First-principles data

At the HSE06 hybrid DFT level, a Ti2TaAl9(100) slab [C2/m] (t_film = 13.7 Å) shows a calculated energy band gap of 0.00 eV. At the HSE06 hybrid DFT level, the (100) surface of CoNi2Au3Sn6 [C2/m] (6.3 Å film) shows a calculated energy band gap of 0.00 eV. According to rVV10, the neutral point defect O_i in BiSbSe3 [Pmn2_1] (40 atoms per supercell) has a calculated largest Eg near the Fermi energy of 0.785 eV and a calculated energy of the lowest unoccupied state relative to the highest occupied state of 0.785 eV. According to DFT (PBEsol), Fe4RhPd4 [I4/mmm] has a calculated energy band gap of 0.00 eV. At the HSE06+D3(BJ) level, the point defect Mg_In in InSiTe3 [P-31m] (dopant: Mg, 25%) shows a calculated largest Eg near the Fermi energy of 0.978 eV and a calculated energy of the lowest unoccupied state relative to the highest occupied state of 0.000 eV. According to DFT (PBEsol), NaLiCO3 [P6_3/mmc] (remark: doubtful) has a hole effective mass mh* harmonically averaged over directions of 1.962 m0. At the DFT (PBEsol) level, a TiCoNiGa(110) slab [F-43m] (t_film = 4.1 Å) shows an electronic density of states near the Fermi level (within about 0.2 eV) of 0.981 states/eV per atom and a highest spin moment of any atom of 0.000 μB. According to HSE06 hybrid DFT, the point defect Pt_Al (next to 6 Al and 8 Ru) in Ru2Al3 [I4/mmm] (dopant: Pt, 3.7%) has an electronic density of states near the Fermi level (within about 0.4 eV) of 0.181 states/eV per atom. According to DFT (PBEsol), CdZn2STe2 [Imm2] has an effective mass of electrons of 0.09 m0. At the vdW-DF level, Mg2CdAg3Cu2 [C222] (remark: doubtful: it includes the strain energy of another functional's geometry) shows a ΔH_mix relative to MgAg2Cu (I4/mmm) and MgCd2Cu (I4/mmm) of -10.52 meV atom⁻¹. At the r²SCAN+SOC level, the neutral point defect Hf_Zr (site 1 of 2) in HfZr2MoC4 [R3m] (vs. pure elements, 32 atoms/cell) (remark: doubtful: the cells may differ in a second way, such as a distortion that only some of them made, so their differences needn't come from the stated change) shows a formation energy E_f of -0.26 eV. According to LDA+SOC, In3GaB4As6Sb2 [P1] has an electronic density of states near the Fermi level (within about 0.4 eV) of 0.131 states/eV per atom.